DFT results

Q: What does ωB97M-V//r2SCAN+rVV10 give for the etch step (*Si)2(*SiH)SiF + HF(g) → (*Si)2SiF2 + *SiH2 (HF breaking the Si-Si dimer bond) on Si(100)-(2×1) slab fully H-capped at the dimers, one H per dimer atom (1.18 nm² surface cell) (remark: not checked against measurements)?
A: The ΔE<sub>ads</sub> before reaction (negative if bound) is -0.38 eV and the product energy with respect to the separated reactants is -1.64 eV.

Q: What does HSE06-D3(BJ)//r2SCAN+rVV10 give for the reaction PH3(g) → PH2* + H* (dissociative adsorption) at the two atoms of one dimer (bare Si and bare Si) on (2×1) structure of the clean Si<sub>0.5</sub>Ge<sub>0.5</sub>(001) surface (2.46 nm² surface cell) (remark: not checked against measurements; one random arrangement of the alloy)?
A: The adsorption energy of the reactant before it reacts (negative values mean binding) is -1.48 eV and the E<sub>rxn</sub> (product vs. separated reactants) is -2.34 eV.

Task: estimate the HSE06-D3(BJ)//r2SCAN+rVV10 result for the reaction O-Sn(NMe2)3* + OH → O-Sn(NMe2)2(NMeCH2)* + H2O (hydrogen abstraction by a radical; following O-H* + Sn(NMe2)4 → O-Sn(NMe2)3* + HNMe2; the grafted Sn is bonded to one O of the surface) on α-cristobalite SiO<sub>2</sub>(101) with 4.9 single Si-OH groups per nm² (1.63 nm² surface cell) (remark: not checked against measurements; the surface has already gained unpaired spins).
Answer: adsorption energy of the reactant before it reacts (negative values mean binding) -1.93 eV